Computed values

Crystal	Symmetry	Case	Functional	Result
Nb2CN	Imm2	-	SOGGA	DOS within ~0.4 eV of E_F 0.487 states/eV per atom; mixing energy relative to NbN and NbC in the P-6m2 structure -37.73 meV/atom
Bi3SbS2Te4	Pm	2D slab, 1 layer	HSE06+D3	calculated electronic band gap 1.04 eV
Zn3Ca2Ge	Pmc2_1	(110) facet, 7.6 Å film	HISS	DOS within ~0.2 eV of E_F 0.439 states/eV per atom
CuAgCs2O4	Amm2	(010) facet, 5.2 Å film	DFT (PBEsol)	ionization potential 3.17 eV
Ga3IrZr2	R-3m	-	DFT (r2SCAN)	DOS within ~0.4 eV of E_F 0.590 states/eV per atom
LiMn3Pt4Sn4	P-43m	-	DFT (r2SCAN)	heat of formation -0.57 eV/atom
PdTa	P4/nmm	In substituting for Pd (In_Pd), 1 in 16	r2SCAN+SOC	substitution energy 1.29 eV
SnCu3	P6_3/mmc	-	TM	DOS within ~0.4 eV of E_F 0.263 states/eV per atom